MgAgAlSb2 [P3m1] by DFT-r2SCAN → volume 24.7 Å³/atom